Simulation summary

With DFT-r2SCAN, we obtain for La2Ni3PdGa2 (P3m1) an elastic shear modulus of 32.2 GPa, a Young's modulus E of 86.4 GPa, a Poisson's ratio (μ) of 0.34, a volumetric mass density of 7.69 g/cc, a hydrostatic bulk modulus of 88.0 GPa and a universal anisotropy index A^U of 0.62.
Calculations on C10H7BrN2O2 (P-1) with r²SCAN+rVV10 yield an elastic shear modulus of 4.6 GPa, a Young's modulus E of 12.2 GPa, a Poisson's ratio (μ) of 0.33, a volumetric mass density of 1.90 g/cc, a hydrostatic bulk modulus of 11.2 GPa and a universal anisotropy index A^U of 9.7.
Calculations on In7Ni2La3 (Cmmm) with DFT-r2SCAN yield an elastic shear modulus of 31.0 GPa, a Young's modulus E of 80.7 GPa, a Poisson's ratio (μ) of 0.30, a volumetric mass density of 7.43 g/cc, a hydrostatic bulk modulus of 68.3 GPa and a universal anisotropy index A^U of 0.45.
Calculations on ScAgSrSe3 (P2_1/m) with DFT-r2SCAN yield an elastic shear modulus of 25.1 GPa, a Young's modulus E of 64.6 GPa, a Poisson's ratio (μ) of 0.29, a volumetric mass density of 5.40 g/cc, a hydrostatic bulk modulus of 48.5 GPa and a universal anisotropy index A^U of 1.2.
With DFT-r2SCAN, we obtain for Al4Au4Sr (I4/m) an elastic shear modulus of 38.5 GPa, a Young's modulus E of 101 GPa, a Poisson's ratio (μ) of 0.32, a volumetric mass density of 8.77 g/cc, a hydrostatic bulk modulus of 91.9 GPa and a universal anisotropy index A^U of 1.8.
Calculations on K2BiWO8P (Ibca) with DFT-r2SCAN yield an elastic shear modulus of 19.4 GPa, a Young's modulus E of 51.8 GPa, a Poisson's ratio (μ) of 0.34, a volumetric mass density of 4.81 g/cc, a hydrostatic bulk modulus of 52.5 GPa and a universal anisotropy index A^U of 2.7.
With r²SCAN+rVV10, we obtain for ordered SnSe1.5S0.5 (Pmn2_1) an elastic shear modulus of 20.9 GPa, a Young's modulus E of 51.7 GPa, a Poisson's ratio (μ) of 0.24, a volumetric mass density of 5.49 g/cc, a hydrostatic bulk modulus of 24.4 GPa and a universal anisotropy index A^U of 3.9.
With DFT-r2SCAN, we obtain for CuPt2RhO6 (Cmmm) an elastic shear modulus of 46.8 GPa, a Young's modulus E of 131 GPa, a Poisson's ratio (μ) of 0.40, a volumetric mass density of 9.77 g/cc, a hydrostatic bulk modulus of 210 GPa and a universal anisotropy index A^U of 15.
With DFT-r2SCAN, we obtain for NbScCa2O6 (C2/m) an elastic shear modulus of 92.0 GPa, a Young's modulus E of 233 GPa, a Poisson's ratio (μ) of 0.27, a volumetric mass density of 4.23 g/cc, a hydrostatic bulk modulus of 167 GPa and a universal anisotropy index A^U of 0.10.
With DFT-r2SCAN, we obtain for Sc2C (R-3m) an elastic shear modulus of 48.5 GPa, a Young's modulus E of 122 GPa, a Poisson's ratio (μ) of 0.26, a volumetric mass density of 3.18 g/cc, a hydrostatic bulk modulus of 82.2 GPa and a universal anisotropy index A^U of 1.7.
With DFT-r2SCAN, we obtain for Ti4RuS8 (C2/m) an elastic shear modulus of 58.4 GPa, a Young's modulus E of 143 GPa, a Poisson's ratio (μ) of 0.22, a volumetric mass density of 3.99 g/cc, a hydrostatic bulk modulus of 85.0 GPa and a universal anisotropy index A^U of 0.09.
With DFT-r2SCAN, we obtain for CoNi3 (I4/mmm) an elastic shear modulus of 105 GPa, a Young's modulus E of 272 GPa, a Poisson's ratio (μ) of 0.29, a volumetric mass density of 9.22 g/cc, a hydrostatic bulk modulus of 218 GPa and a universal anisotropy index A^U of 1.1.
With DFT-r2SCAN, we obtain for Zn3AuPdRhZr3 (P-6) an elastic shear modulus of 50.3 GPa, a Young's modulus E of 135 GPa, a Poisson's ratio (μ) of 0.34, a volumetric mass density of 9.30 g/cc, a hydrostatic bulk modulus of 140 GPa and a universal anisotropy index A^U of 0.34.
Calculations on Zn2CuCa2P3 (P6_3/mmc) with DFT-r2SCAN yield an elastic shear modulus of 52.8 GPa, a Young's modulus E of 129 GPa, a Poisson's ratio (μ) of 0.22, a volumetric mass density of 4.07 g/cc, a hydrostatic bulk modulus of 75.7 GPa and a universal anisotropy index A^U of 0.28.
Calculations on Sr3Ga3Ge2TaO14 (P321) with DFT-r2SCAN yield an elastic shear modulus of 47.4 GPa, a Young's modulus E of 123 GPa, a Poisson's ratio (μ) of 0.30, a volumetric mass density of 5.43 g/cc, a hydrostatic bulk modulus of 101 GPa and a universal anisotropy index A^U of 0.17.
Calculations on PdLaSiN (P4/nmm) with DFT-r2SCAN yield an elastic shear modulus of 61.0 GPa, a Young's modulus E of 160 GPa, a Poisson's ratio (μ) of 0.31, a volumetric mass density of 7.13 g/cc, a hydrostatic bulk modulus of 136 GPa and a universal anisotropy index A^U of 0.35.